DFT results

trigonal ordered CdSe0.5Te0.5 (11-20) surface (P3m1), 6.7 Å thin film by LDA → electron affinity (EA) 3.98 eV